{"compound": "WMo3Ru4", "space_group": "P-6m2", "method": "hybrid DFT (HSE06)", "calculated band gap [eV]": 0.00}
{"compound": "In3GaP2As2", "space_group": "Cm", "method": "DFT (r2SCAN)", "mean P–neighbor distance (4 nearest neighbors) [Å]": 2.534}
{"compound": "tetragonal Cd₂CuZnO₄", "space_group": "No. 111", "method": "hybrid DFT (HSE06)", "remark": "doubtful: the cell and its end members may not have kept one structure", "mixing energy relative to Cd₃ZnO₄ and Cu₃ZnO₄ in the P-43m structure [meV per atom]": -91.12}
{"compound": "tetragonal ordered Ti₀.₈Zr₀.₂", "space_group": "No. 87", "method": "rev-vdW-DF2", "heat of formation [eV/atom]": 0.07}